Within WC, Sr2ZrTaO6 (#225) (under uniaxial strain of -1.5% in the [110] direction) is found to have a computed band gap of 0.0 eV.